At the RPA, on RPBE's structures level, a (001)-oriented surface of W2Si (P4/nmm) (sites: 1) shows a NH3 adsorption energy (RPA) of -0.70 eV.